Computed values

(CH₃)₃CNH₂(ads) on I-precovered Mo(110) with an I areal density of 5.3 × 10^14 cm⁻², 1.12 nm² cell by optB88-vdW//rev-vdW-DF2 (remark: the same calculation in rev-vdW-DF2 missed its lab check on clean surfaces) => ΔE_ads (negative for stable adsorption) -0.80 eV, adsorption energy penalty vs. the clean surface (positive = weaker binding) 0.61 eV
atomic I adsorbed on Si-terminated NbSi2(10-12) precovered with 3.9 N(CH3)2 per nm², 1.53 nm² cell by rev-vdW-DF2 (remark: this method missed its lab check on clean surfaces) => ΔE_ads (negative for stable adsorption) -2.50 eV, adsorption energy penalty vs. the clean surface (positive = weaker binding) 0.31 eV
dicobalt hexacarbonyl tert-butylacetylene adsorbed on bare Cu2O(111), coverage 0.81 per nm², intact by r2SCAN+rVV10 (remark: not checked against measurements; partly dissociated, with a bond stretched by over 18%; the surface is metastable, as it has a lower form; a bond of the surface opens) => binding energy to the surface (negative if bound) -1.88 eV
CO adsorbed on Si(111), with one OH on each top Si atom, coverage 0.87 per nm², intact by HSE06-D3//r2SCAN+rVV10 (remark: not checked against measurements; an idealized termination) => binding energy to the surface (negative if bound) -0.25 eV
SiH₃N(CH₃)₂ on Ni/Si-terminated NiSi(111) + 1.3 iPr-amd/nm² precoverage, 1.54 nm² cell, iPr-amd: N,N'-diisopropylacetamidinate by RPBE//rev-vdW-DF2 (remark: the same calculation in rev-vdW-DF2 missed its lab check on clean surfaces; an adsorbed state may be short-lived) => ΔE_ads (negative for stable adsorption) 1.14 eV
O₃ on Ge(100)(2×1) with a single SH and a single H on each dimer, the SH groups aligned on one side of the row, coverage 0.78 per nm², intact by HSE06-D3//r2SCAN+rVV10 (remark: not checked against measurements; at best metastable, as a reacted form is lower in r2SCAN+rVV10; a bond of the surface opens) => binding energy to the surface (negative if bound) -1.06 eV
AlH2(iPr-amd) adsorbed on Al/Cu-terminated η2-CuAl(001) (axes b < c < a), iPr-amd: N,N'-diisopropylacetamidinate by optB88-vdW//rev-vdW-DF2 (remark: the same calculation in rev-vdW-DF2 missed its lab check) => ΔE_ads (negative for stable adsorption) -2.23 eV, E_f (vs. Al(s), CH₄(g), NH₃(g), H₂(g)) 3.71 eV
AlH(CH₃)₂ on Al₃Ta(110) with Al termination and an F precoverage of 17.2 per nm², 1.4 nm² cell by rev-vdW-DF2 (remark: this method missed its lab check on clean surfaces; the surface itself rearranges; an adsorbed state may be short-lived; it may split as it lands; the layer has a lower arrangement that the search missed; may include a further rebuilding of the surface; the layer is metastable) => ΔE_ads (negative for stable adsorption) -0.34 eV
β-Si₃N₄(101̄0) surface bearing 4.5 NH₂ and 4.5 NH per nm², with adsorbed HBr, coverage 0.76 per nm², intact by rev-vdW-DF2//r2SCAN+rVV10 (remark: not checked against measurements; at best metastable, as a reacted form is lower in r2SCAN+rVV10) => binding energy to the surface (negative if bound) -0.27 eV
hexafluorobutadiene adsorbed on chlorinated rutile TiO2(110), with 2.6 terminal Cl and 2.6 bridging Cl per nm², coverage 0.87 per nm², intact by ωB97M-V//r2SCAN+rVV10 (remark: not checked against measurements; depends on the slab's thickness) => binding energy to the surface (negative if bound) -1.11 eV
C₂H₄ on hydroxylated m-HfO₂ (1̄11) with 2.3 on-top OH, 2.3 bridging OH and 2.3 co-adsorbed H₂O molecules per nm², coverage 0.76 per nm², intact by ωB97M-V//r2SCAN+rVV10 (remark: not checked against measurements) => binding energy to the surface (negative if bound) -0.47 eV
SiHCl₃/Al(111), clean surface, coverage 0.91 per nm², intact by r2SCAN+rVV10 (remark: this method missed its lab check; partly dissociated, with a bond stretched by over 18%; at best metastable, as a reacted form is lower in r2SCAN+rVV10) => binding energy to the surface (negative if bound) -0.69 eV
ZrCl₄-adsorbed fluorinated α-Al₂O₃(11̄02) slab with 8.2 terminal and 8.2 bridging F per nm², coverage 0.82 per nm², intact by rev-vdW-DF2//r2SCAN+rVV10 (remark: not checked against measurements; partly dissociated, with a bond stretched by over 18%; the surface is metastable, as it has a lower form; a bond of the surface opens) => binding energy to the surface (negative if bound) -1.57 eV
O₂ adsorbed on GaN(101̄0), with one F on each top Ga and one H on each top N, coverage 1.01 per nm², intact by ωB97M-V//r2SCAN+rVV10 (remark: not checked against measurements; at best metastable, as a reacted form is lower in r2SCAN+rVV10) => binding energy to the surface (negative if bound) -0.19 eV
CH3NCH2 adsorbed on Co/Si-terminated CoSi(100) precovered with 12.8 Si per nm², 1.17 nm² cell by optB88-vdW//rev-vdW-DF2 (remark: the same calculation in rev-vdW-DF2 missed its lab check on clean surfaces) => ΔE_ads (negative for stable adsorption) -1.87 eV, adsorption energy penalty vs. the clean surface (positive = weaker binding) -0.03 eV
HCN on the Al/Cu-terminated (101) facet of the θ phase of CuAl₂ by r2SCAN+rVV10//rev-vdW-DF2 (remark: the same calculation in rev-vdW-DF2 missed its lab check) => ΔE_ads (negative for stable adsorption) -1.55 eV, formation energy relative to CH₄(g), NH₃(g) and H₂(g) 2.04 eV
C2H6 adsorbed on Al/Ru-terminated RuAl(110) by rev-vdW-DF2 (remark: this method missed its lab check) => ΔE_ads (negative for stable adsorption) -0.37 eV, formation energy (reference species: CH₄(g), H₂(g)) 0.35 eV
ZnEt2 adsorbed on fluorinated wurtzite ZnO(0001), with 5.6 bridging F per nm², coverage 0.92 per nm², intact by ωB97M-V//r2SCAN+rVV10 (remark: not checked against measurements; the slab has an unscreened polarization field; a bond of the surface opens) => binding energy to the surface (negative if bound) -1.56 eV
CoCp(CO)2 adsorbed on bare hexagonal La2O3(0001), coverage 0.83 per nm², intact by HSE06-D3//r2SCAN+rVV10 (remark: not checked against measurements) => binding energy to the surface (negative if bound) -1.36 eV
acetic acid adsorbed on α-cristobalite SiO2(101) with 4.9 OCH3 per nm², coverage 0.61 per nm², intact by r2SCAN+rVV10 (remark: not checked against measurements; distant slab atoms move, so it may depend on the cell's size) => binding energy to the surface (negative if bound) -0.62 eV
Si2H6 adsorbed on Ru(0001) precovered with 1.3 hfac per nm², 1.59 nm² cell, hfac: hexafluoroacetylacetonate by rev-vdW-DF2 (remark: this method missed its lab check on clean surfaces; an adsorbed state may be short-lived; only a state on top of the layer, and a chemisorbed one may have been missed; it may split as it lands) => ΔE_ads (negative for stable adsorption) -0.31 eV
CO(ad) on Ir(211) precovered with the same species at an areal density of 7.3 nm⁻², 1.09 nm² cell by optB88-vdW//rev-vdW-DF2 (remark: the same calculation in rev-vdW-DF2 missed its lab check on clean surfaces; the layer rearranges into a higher form than its reference, and a lower one may exist; the layer has a lower arrangement that the search missed) => ΔE_ads (negative for stable adsorption) -2.03 eV, adsorption energy penalty vs. the clean surface (positive = weaker binding) 0.37 eV
HF on Al₃Ti(110) with Al termination and an F precoverage of 15.0 per nm², 1.4 nm² cell by optB88-vdW//rev-vdW-DF2 (remark: the same calculation in rev-vdW-DF2 missed its lab check on clean surfaces; the surface itself rearranges; the layer rearranges into a lower form than its reference; may include a further rebuilding of the surface) => ΔE_ads (negative for stable adsorption) -0.26 eV, adsorption energy penalty vs. the clean surface (positive = weaker binding) 0.01 eV
SiH3Cl adsorbed on Si-terminated MnP-type RhSi(011) (axes b < a < c) precovered with 4.4 CH2CHCH2 per nm², 1.58 nm² cell by RPBE//rev-vdW-DF2 (remark: the same calculation in rev-vdW-DF2 missed its lab check on clean surfaces; an adsorbed state may be short-lived) => ΔE_ads (negative for stable adsorption) 0.12 eV
MoO₂Br₂ adsorbed on the Si-terminated Mo₃Si(110) surface precovered with 17.7 Si atoms/nm², 1.35 nm² cell by RPBE//rev-vdW-DF2 (remark: the same calculation in rev-vdW-DF2 missed its lab check on clean surfaces; the surface itself rearranges; an adsorbed state may be short-lived; the search may have missed a lower arrangement of the layer) => ΔE_ads (negative for stable adsorption) -0.73 eV
Si3H8 adsorbed on Si-terminated IrSi(011) (axes b < a < c) precovered with 5.1 F per nm², 1.57 nm² cell by RPBE//rev-vdW-DF2 (remark: the same calculation in rev-vdW-DF2 missed its lab check on clean surfaces; an adsorbed state may be short-lived; it may split as it lands) => ΔE_ads (negative for stable adsorption) 0.29 eV
CH2CCH2 adsorbed on Si-terminated NiSi2(111) precovered with 15.6 Ni per nm², 1.15 nm² cell by r2SCAN+rVV10//rev-vdW-DF2 (remark: the same calculation in rev-vdW-DF2 missed its lab check on clean surfaces) => ΔE_ads (negative for stable adsorption) -1.77 eV, adsorption energy penalty vs. the clean surface (positive = weaker binding) 0.55 eV
ZrCl₄ adsorption on fluorinated rutile-phase GeO₂(110) (5.6 F_t and 5.6 F_br per nm²), coverage 0.93 per nm², intact by r2SCAN+rVV10 (remark: not checked against measurements; depends on the slab's thickness) => binding energy to the surface (negative if bound) -0.60 eV
Hf(NMe2)4 adsorbed on GaAs(100)-(2×2), ending in As-S pairs, coverage 0.78 per nm², intact by rev-vdW-DF2//r2SCAN+rVV10 (remark: not checked against measurements; a bond of the surface opens) => binding energy to the surface (negative if bound) -1.02 eV
Ti(C₆H₆)₂ adsorbed on the Si-terminated (111) face of C54-type TiSi₂ after preadsorption of 5.5 I atoms per nm², 1.82 nm² cell by r2SCAN+rVV10//rev-vdW-DF2 (remark: the same calculation in rev-vdW-DF2 missed its lab check on clean surfaces) => ΔE_ads (negative for stable adsorption) -1.50 eV
NH₂/diamond(111) with 1 ML of H atop the surface C atoms, coverage 1.14 per nm², intact by HSE06-D3//r2SCAN+rVV10 (remark: not checked against measurements; at best metastable, as a reacted form is lower in r2SCAN+rVV10) => binding energy to the surface (negative if bound) -0.15 eV
Ti(CH3)Cl3 adsorbed on Si/Ti-terminated Ti5Si3(0001) by r2SCAN+rVV10//rev-vdW-DF2 (remark: the same calculation in rev-vdW-DF2 missed its lab check; run without spin, with rev-vdW-DF2's change with spin added; the program warned about an electronic state; some starts fell apart, so it may be short-lived) => ΔE_ads (negative for stable adsorption) -3.00 eV, E_f (vs. Ti(s), CH₄(g), HCl(g), H₂(g)) -6.16 eV